Simulation summary

Crystal, System, Functional, Remark, Result
Si–O bond-breaking step in the wet etching of SiO2 (modeled by the Si(OH)F2-OSi(OH)3 cluster) by aqueous HO2⁻ with retention of the etchant's O–O bond, "plus 3 explicit H2O, etchant conc. 1 M, proceeding associatively", LC-ωPBE-D3(BJ)/SMD//B3LYP-D4, this method missed its lab check, "Gibbs energy of the third intermediate relative to the separated reactants (adduct, 25 °C) 6.1 kJ/mol; Gibbs energy of the product complex relative to the separated reactants (25 °C) -38.2 kJ/mol"
"HBr-adsorbed Si(100) (θ = 6.8 HBr/nm², clean starting surface: p(2×2), buckled dimers)", "removal of one surface atom as SiBr2(g), 1.18 nm² surface cell", r2SCAN+rVV10, "not checked against measurements; a rebuilt layer, which a real surface needn't reach; an upper bound", "removal energy (at the easiest site found, with any ligands taken from the surface) 1.93 eV"